Q: What does GGA-PBEsol give for isolated Au(ads) at step B (triangular microfacet) of Os(0001)?
A: The adsorption energy difference between the foot of the step and the terrace (step minus terrace, negative if the step is favored) is -0.581 eV.

Task: estimate the HSE06 on r²SCAN geometries result for an O atom (bonded to 4 Zn; 2.97 Å from the defect) at an O vacancy (charge +2; the missing O was bonded to 4 Zn; nearest metals Zn at 1.9 Å, Zn at 2.2 Å, Zn at 2.5 Å, Zn at 2.5 Å and Zn at 3.3 Å) in amorphous indium zinc oxide with an atomic In:Zn ratio of 1:5 (remark: such values missed their lab check; a learned potential made the glass).
Answer: electric quadrupole coupling constant C_Q of the O-17 nucleus -2.30 MHz

Task: estimate the r2SCAN meta-GGA result for interstitial Si diffusion in divanadium nitride [P-31m, no. 162].
Answer: Bader charge on Si in the most stable configuration -0.96 e, local magnetic moment on Si in the most stable configuration 0 μB, defect-induced volume change upon relaxation, lowest-energy state 15.6 Å3 and nearest silicon-vanadium separation in the lowest-energy state 2.16 Å

Task: estimate the HSE06 hybrid DFT result for interstitial-type O defect near the interface of a monoclinic HfO2(001) layer on non-crystalline SiO2 (2.3 Å into the monoclinic HfO2 from interface 2, bonded to 3 Hf at charge 0, bonded to 3 Hf at charge -2) (remark: one site in one model; the defect moves or rebonds away from this site; its depth differs with its charge; this method missed its lab check; includes rebonding).
Answer: offset ΔQ of the potential energy minima in the configuration coordinate diagram, 0/-2 12.3 amu^½ Å

Q: What does r²SCAN-D4/SMD//B3LYP-D4 give for F⁻ attack on a MoO2(OH)-OMoO2OH cluster representing MoO3 with Mo–O bond rupture in aqueous medium (2 further explicit waters, etchant at 1 mol/L, a path on which the metal first binds the new group) (remark: this method missed its lab check; includes the metal's uptake of water; the metal may hold too few waters; forms with a further bridge, which can be much lower, were left out)?
A: The reactant-complex free energy at 25 °C, referenced to the free reactants is -57.9 kJ mol⁻¹, the Gibbs free energy difference ΔG at 25 °C of transition state 1 (Mo-F formation accompanied by H transfer) with respect to the sum of the isolated reactants is -41.3 kJ mol⁻¹, the Gibbs free energy change from the separated reactants to the bond-intact intermediate bearing a new non-water ligand on the metal center at 25 °C is -74.9 kJ mol⁻¹, the G(TS2) − G(separated reactants) for Mo–O bond breaking with H transfer at 25 °C is -44.4 kJ mol⁻¹ and the ΔGPC relative to isolated reactants (T = 25 °C) is -49.8 kJ mol⁻¹.

Q: What does ωB97X-D3(BJ) give for the gas-phase protonolysis TS for Ta(OH)I4 + H2O → Ta(OH)2I3 + HI (singlet path)?
A: The r_Ta–I (breaking bond) is 3.10 Å, the Mayer bond index of the breaking Ta···I bond is 0.47, the r_H–O (breaking bond) is 1.50 Å, the Mayer bond index of the breaking H···O bond is 0.19, the length of the forming Ta–O bond is 2.01 Å and the Mayer's bond order for the nascent tantalum-oxygen bond is 0.88.

Q: What does r²SCAN+rVV10 give for a freestanding (011)-oriented antipolar Pbca Hf0.5Zr0.5O2 thin film with a thickness of 3 cation layers (indexed on a 10.0 × 5.2 × 5.1 Å cell, Hf and Zr in alternate planes, bare) (remark: not checked against measurements; the film left that phase as it relaxed, and what it became depends on the search)?
A: The mean bond distance from surface O to its 2 nearest-neighbor cations is 1.97 Å, the average Bader charge on surface O atoms bonded to 2 cations is -1.24 e, the mean bond distance from surface O to its 3 nearest-neighbor cations is 2.14 Å and the average Bader charge on surface O atoms bonded to 3 cations is -1.32 e.

Task: estimate the PBEsol on HSE06 geometries result for Mo on Ti's site in tetragonal SrTiO3 [I4/mcm] (charge 0, spin 1, about C4h symmetry, nucleus: O with 2 Ti at 1.92 to 1.98 Å and 3 Sr at 2.75 to 2.77 Å, 4.37 Å from the atom with the most spin, mean of 8 alike) (remark: some of the distortion may be the host's own).
Answer: isotropic part of the ¹⁷O hyperfine tensor 0.16 MHz, anisotropic ¹⁷O hyperfine coupling constant b (A∥ = a + 2b) -0.18 MHz, CQ(¹⁷O) -0.50 MHz and spin-up minus spin-down electron count in the atom's Voronoi cell 0.004 electrons

Task: estimate the RPBE//rev-vdW-DF2 result for the SiHCl3* → SiHCl2* + Cl* step on Ni-terminated δ-Ni2Si(100), indexed with b < a < c, at an Si precoverage of 13.4 nm⁻² (1.05 nm² cell) (remark: the reactant is unbound in this method, so this means little).
Answer: activation energy from the adsorbed reactant 0.65 eV

Task: estimate the rev-vdW-DF2//r²SCAN+rVV10 result for SiH3(NiPr2) on anatase TiO2(101) fluorinated to 5.2 nm⁻² terminal F plus 5.2 nm⁻² bridging F (coverage 0.86 per nm², intact) (remark: not checked against measurements; the gap nearly closes, so it's sensitive to the cell and method).
Answer: adsorption energy E_ads (negative = exothermic) -0.80 eV

Q: What does HSE06 hybrid DFT give for the Os_Ge defect in rutile germanium dioxide [P4_2/mnm, no. 136] (charge +1, spin 3/2, about D2h symmetry, nucleus: O with 3 Ge at 1.88 to 1.90 Å, 3.92 Å from the atom with the most spin, mean of 8 alike) (remark: the ground state is unsure)?
A: The isotropic part of the ¹⁷O hyperfine tensor is -0.68 MHz, the anisotropic ¹⁷O hyperfine coupling constant b (A∥ = a + 2b) is -0.34 MHz, the CQ(¹⁷O) is 8.01 MHz, the quadrupolar asymmetry parameter ηQ is 0.11, the spin-up minus spin-down electron count in the atom's Voronoi cell is 0.004 electrons and the spin-up minus spin-down p occupation in the atom's PAW sphere is 0.003 electrons.

Q: What does B3LYP-D4/C-PCM give for the fifth intermediate in the aqueous cleavage of the Si-N bond of Si(OSiH3)(NH2)2-NHSiH3 (a cluster model of silicon oxynitride) by H3PO4 with H3O⁺ (3 further explicit waters, etchant at 1 mol/L, its parts already together, associative path; at this point: adduct)?
A: The interatomic distance r(Si-N) for the bond to the departing group is 1.837 Å.

Task: estimate the r2SCAN meta-GGA result for decohesion between adjacent (110) planes in iridium [Fm-3m, no. 225] (cut between atomic planes 1.36 Å apart) (remark: r2SCAN probably overstates the clean faces' magnetism).
Answer: maximum atomic moment m_max at a rigid cleavage opening of 3.6 Å 0.57 μB and maximum local magnetic moment at large rigid separation 0.61 μB

Q: What does r2SCAN meta-GGA give for W_i in amorphous HfAl2O5 (charge 0, mean over cells' lowest sites) (remark: a learned potential made the glass)?
A: The Bader charge on the W atom is 0.93 e and the total magnetisation is 0.0 μB.

Q: What does HSE06 hybrid DFT give for the v_O-La_Zr associate in monoclinic zirconia [P2_1/c, no. 14] (charge -2, spin 1/2, on the O site with 3 Zr at a mean 2.09 Å, about C1 symmetry, nucleus: Zr with 7 O at 2.06 to 2.26 Å, 3.55 Å from the atom with the most spin) (remark: hardly checked against measurements for such a metal; much of the isotropic part may be the PAW potential's error; the isotropic part is numerically unsure by about 3 MHz; the orbital term is left out, and may be large; the isotropic part lacks core polarization)?
A: The a_iso(⁹¹Zr) is -7.19 MHz.

Q: What does a mean-field microkinetic model on RPBE//rev-vdW-DF2 (worse than guessing on published processes) give for thermal ALD of W on W(110) from WCl5, then Si2H6 (doses: 10 Pa for 2 s then 100 Pa for 10 s, with 5 s purges) (remark: this model missed its lab check; some by-products' volatility is assumed; etching; that may be false, as this functional puts deposition too far uphill; etching may be this functional's error)?
A: The net W atom uptake per ALD cycle at 400 °C is -0.50 atoms/nm².

Q: What does r²SCAN on r²SCAN+rVV10 geometries give for a Zr atom (in C6H17N2OZr; bonded to 2 N and O, and to 2 O of the surface) of the adsorbed product of the step O-Zr(NEtMe)3* + H2O → O-Zr(NEtMe)2(OH)* + HNEtMe (earlier: Zr(NEtMe)4 binds at O-H and loses NEtMe as HNEtMe) on hydroxylated (0001) slab of hexagonal La2O3 (OH coverage: 10.0 nm⁻²) (coverage 0.83 per nm²) (remark: one of several forms of this termination; the surface is metastable, as it has a lower form; the product may have lower forms)?
A: The Q_Bader of Zr (ground state) is 2.49 e.

Task: estimate the RPBE on rescaled rev-vdW-DF2 geometries result for N at a subsurface interstitial site of the Si/Ti-terminated TiSi(210) surface (axes b < c < a, the most weakly bound atom of an adsorbed layer of 5.1 N atoms/nm² (5 per cell), with the others left on the surface, most stable site up to 2.15 Å deep) (remark: the same calculation in rev-vdW-DF2 missed its lab check on pure metals).
Answer: energy with respect to surface-adsorbed N 0.34 eV

Task: estimate the r²SCAN with HSE06 band edges result for the Mn_i defect in lead zirconate [Pbam, no. 55] (remark: a lower state may be missing).
Answer: ZPL position for hole capture by a center of charge +2 2.51 eV, lattice relaxation energy for hole capture by the +2 charge state 0.57 eV, mean phonon energy Eph for capture of a hole by the +2 charge state 49 meV, classical hole capture barrier from the configuration coordinate diagram (initial charge +2) 1.65 eV and emission linewidth at room temperature for hole capture by the +2 charge state 0.46 eV

Q: What does r²SCAN+rVV10 give for the band of the bend of OH bonded to two Al (the lower in wavenumber of 2 such; 2 modes per cell) at the reacting site before the step O-H* + RuCp2 → O-Ru(C5H5)* + CpH on hydroxylated α-Al2O3(0001) (15.3 bridging OH/nm²) (1.4 nm² cell) (remark: such values missed their lab check in r2SCAN+rVV10; less sure, as it couples to atoms that were held)?
A: The harmonic freq. (intensity-weighted avg.) is 789 cm^-1 and the harmonic band position after H → D exchange is 626 cm^-1.

Q: What does DD-PBE0 + transition-state theory with r²SCAN prefactors give for interstitial hydrogen in amorphous gallium tin oxide (Ga:Sn = 1:1) (mean over sites) (remark: a learned potential made the glass; not checked against measurements; in r2SCAN it would probably ionise first at some sites)?
A: The log10(k/s⁻¹) of the lowest-barrier metal-to-metal H hop at 100 °C, q = -1 is -3.1, the log10(k/s⁻¹) of the lowest-barrier metal-to-metal H hop at 250 °C, q = -1 is 1.4 and the log10(k/s⁻¹) of the lowest-barrier metal-to-metal H hop at 400 °C, q = -1 is 3.9.

Q: What does DD-PBE0 + transition-state theory with r²SCAN prefactors give for interstitial H in amorphous In-Ga-Zn oxide (In:Ga:Zn = 5:1:3) (mean over samples) (remark: a learned potential made the glass; the activation energy is too high, to judge by measurements)?
A: The log10 of the defect diffusivity in cm²/s, charge +1, 100 °C is -19.1, the log10 of the defect diffusivity in cm²/s, charge +1, 200 °C is -15.4 and the log10 of the defect diffusivity in cm²/s, charge +1, 300 °C is -12.9.

Task: estimate the RPBE//rev-vdW-DF2 result for the HCHO* → HCO* + H* step on the (0001) facet of Ru precovered with 0.6 p-cymene per nm² (1.59 nm² cell, cymene: p-cymene) (remark: not checked against measurements; an adsorbed state may be short-lived).
Answer: reaction energy at infinite separation of the adsorbed species -0.37 eV

Task: estimate the r²SCAN ΔSCF on r²SCAN+rVV10 geometries result for a surface Hf atom (bonded to 4 O, and to O and C of the adsorbate; 0.7 Å below the adsorbate-free surface's top heavy atom) beside reacted AlMe2(OiPr) (split into C4H10AlO (on Hf and O) and CH3 (on Hf)) on bare (001) surface of monoclinic HfO2 (coverage 0.95 per nm²) (remark: its lab check passed, but had no case like this; the surface is metastable, as it has a lower form; its calibration, in a metal, may not carry over; other products may be lower; less sure for a transition metal in a compound).
Answer: EB(Hf 4f7/2) (adsorbate-free surface E_vac = 0, calibrated to one experimental line) 22.15 eV

Q: What does HSE06 ΔSCF on r²SCAN+rVV10 geometries give for a C atom (in C2H6NSb; bonded to 3 H and N; one of 2 alike) of the adsorbed product of the step O-Sb(NMe2)2* + H → O-Sb(NMe2)* + HNMe2 (earlier: Sb(NMe2)3 binds at O-H and loses NMe2 as HNMe2) on (101) surface of α-cristobalite SiO2 with a single-silanol density of 4.9 nm⁻² (coverage 0.61 per nm²) (remark: not checked against measurements; the product may have lower forms; less sure, as electrons probably drifted into a level that the hole pulls down)?
A: The core-level C 1s binding-energy shift (relative to C bonded to 3 H and N in gaseous Sb(NMe2)3) is -0.04 eV.

Task: estimate the r2SCAN meta-GGA result for an O atom (bonded to 2 In and 2 Zn; 3.59 Å from the defect) at an O vacancy with one H 2.2 Å away (charge -1; as H on metal; the missing O was bonded to 2 In and 2 Ga; the metals nearest to the vacant site are In at 1.5 Å, Zn at 1.7 Å, In at 2.3 Å, Ga at 2.8 Å and Ga at 3.7 Å) in a-In–Ga–Zn–O with cation ratio In:Ga:Zn = 4:2:3 (remark: such values missed their lab check; a learned potential made the glass; metals trap two of the electrons, and in HSE06 such forms are almost never as stable as charge +1).
Answer: electric quadrupole coupling constant C_Q of the O-17 nucleus -2.23 MHz and ηQ 0.25

Task: estimate the r2SCAN meta-GGA result for an O atom (bonded to 3 Ga; 2.55 Å from the defect) at an O vacancy with one H 2.8 Å away (charge -1; as H on metal; the missing O was bonded to 3 Ga; the metals nearest to the vacant site are Ga at 1.5 Å, Ga at 1.7 Å, Ga at 2.2 Å, Ga at 3.2 Å and Ga at 3.3 Å) in amorphous indium gallium oxide with an atomic In:Ga ratio of 1:5 (remark: not checked against measurements; a learned potential made the glass; metals trap two of the electrons, and in HSE06 such forms are almost never as stable as charge +1; without the cell's charged background, about 0.2 eV higher per unit of positive charge; with the core hole its sign may differ).
Answer: O 1s binding energy shift in the initial-state approximation, relative to the O mean in the pristine film -0.23 eV and initial-state O 1s core-level binding energy shift relative to the same atom in the defect-free structure -0.10 eV

Q: What does G0W0@ωB97X-D3(BJ)//ωB97X-D3(BJ) give for gaseous HfCl3(NHMe) (name: trichloro(methylamido)hafnium) (remark: not checked against measurements)?
A: The ionisation energy of occupied level 1, counted from the highest, degenerate levels grouped is 10.0 eV, the ionisation energy of occupied level 2, counted from the highest, degenerate levels grouped is 11.7 eV, the ionisation energy of occupied level 3, counted from the highest, degenerate levels grouped is 12.0 eV, the ionisation energy of occupied level 4, counted from the highest, degenerate levels grouped is 12.3 eV, the ionisation energy of occupied level 5, counted from the highest, degenerate levels grouped is 12.5 eV and the ionisation energy of occupied level 6, counted from the highest, degenerate levels grouped is 13.0 eV.

Task: estimate the r²SCAN+rVV10 result for the reaction SnH4(g) + H* → SnH3* + H2(g) (exchange with a surface group; the molecule's Sn atom gives one of its own H atoms to the leaving group, and takes the surface's) at a surface Si atom on Si(111):H (1.15 nm² cell).
Answer: length of the newly formed Sn–Si bond in the product 2.58 Å and length of the newly formed Sn–H bond in the product 1.71 Å

Task: estimate the r²SCAN molecular dynamics result for a primary Ga recoil in gallium antimonide [F-43m, no. 216] (bonded to 4 Sb, 144-atom cell at 0 K, kicked along [0.27 -0.77 1], 48° from pointing at a bonded neighbour, on a line that passes 1.1 Å from the Ga atom 4.2 Å ahead, one trajectory after a recoil of 7.57 eV).
Answer: displacement of the primary knock-on atom from its lattice site at 652.94 fs 5.41 Å

Task: estimate the HSE06 on r²SCAN geometries result for an O atom (bonded to 2 In and 1 Ga; 3.16 Å from the defect) at interstitial H (charge -1; as a hydroxyl; nearest metals Ga at 2.4 Å, In at 2.7 Å, In at 2.8 Å, Ga at 2.8 Å and In at 3.0 Å) in amorphous In-Ga oxide (In:Ga = 2:1) (remark: such values missed their lab check; a learned potential made the glass; it may ionize in a larger cell; metals trap two of the electrons, and in HSE06 such forms are almost never as stable as charge +1).
Answer: electric quadrupole coupling constant C_Q of the O-17 nucleus 3.62 MHz

Q: What does HSE06 on r²SCAN geometries give for a Ga atom (bonded to 4 O; 2.55 Å from the defect) at interstitial H (charge -1; as a hydroxyl; nearest metals Ga at 2.5 Å, In at 2.6 Å, In at 2.7 Å, Zn at 2.8 Å and In at 2.8 Å) in amorphous In-Ga-Zn oxide (In:Ga:Zn = 3:1:1) (remark: such values missed their lab check; a learned potential made the glass; it may ionize in a larger cell; metals trap two of the electrons, and in HSE06 such forms are almost never as stable as charge +1)?
A: The gallium-71 quadrupolar coupling C_Q is -23.4 MHz.